When Nb2SiTe4 in P21/c is calculated with PBE, the volume is 29.0 Å³ per atom. We ran r2SCAN+rVV10 on LiOsO4 in C2/m and found that its volume is 10.6 Å³ per atom.